{"compound": "Pb2HfZrO6", "space_group": "P1", "method": "GGA-PBEsol", "remark": "doubtful: the cells may differ in a second way, such as a distortion that only some of them made, so their differences needn't come from the stated change", "mixing energy relative to PbZrO3 and PbHfO3 in the Cm structure [meV atom⁻¹]": -1.051}